Simulation summary

Task: estimate the PBEsol result for Zn2CdS3 (Cmc21) (remark: doubtful: it includes the strain energy of another functional's geometry).
Answer: formation energy -0.8 eV/atom

Q: What does r²SCAN give for D019 Mg3Sn?
A: The formation energy is -0.1 eV/atom.

Task: estimate the LDA result for Co3Pd4 (C2/m).
Answer: formation energy 0.1 eV/atom

Q: What does PBE give for MoSiC2 (R3m)?
A: The formation energy is 0.3 eV/atom.

Task: estimate the PET-OMAD-S (machine-learned potential) result for TeSe3 (Im-3m).
Answer: formation energy 0.1 eV/atom

Task: estimate the PBEsol result for Au3Ag4In5 (Cm).
Answer: formation energy -0.1 eV/atom

Task: estimate the LDA result for a nanosheet of MoSeTe (P63mc) (layer number N = 1) (remark: doubtful: it includes the strain energy of another functional's geometry).
Answer: formation energy -0.4 eV/atom

Task: estimate the LDA result for BiSbSe3 (R3m) (remark: doubtful: it includes the strain energy of another functional's geometry).
Answer: formation energy -0.3 eV/atom